Computed values

1. TiVZn$_6$ (P4/mmm), +1.5% axial strain in the [110] direction: PBE mean lateral strain ε$_{lat}$ -0.432 %
2. ordered Sr$_{0.5}$Ca$_{0.5}$Zr$_{0.5}$Ti$_{0.5}$O$_3$ (P$\bar{4}$2c), +1% axial strain in the [001] direction: LDA mean lateral strain ε$_{lat}$ -0.291 %
3. ScAlO$_3$ (R3m), -1% axial strain in the [11$\bar{2}$0] direction: PBEsol mean lateral strain ε$_{lat}$ 0.326 %
4. YLuAl2O6 (P-3m1), +2.4% uniaxial strain along [0001]: r2SCAN mean lateral strain ε$_{lat}$ -0.885 %
5. ordered K$_{0.5}$Li$_{0.5}$NbSe$_2$ (P$\bar{3}$m1), +3% axial strain in the [11$\bar{2}$0] direction: PBEsol mean lateral strain ε$_{lat}$ -0.724 %
6. hexagonal close-packed Y, +1.5% axial strain in the [11$\bar{2}$0] direction: r2SCAN mean lateral strain ε$_{lat}$ -0.376 %
7. wurtzite InSb, +1.6% axial strain in the [1$\bar{1}$00] direction: PBE mean lateral strain ε$_{lat}$ -0.412 %
8. Mn3Fe3GaSi (R3m), +0.5% uniaxial strain along [0001]: PBE (remark: doubtful) mean lateral strain ε$_{lat}$ -0.085 %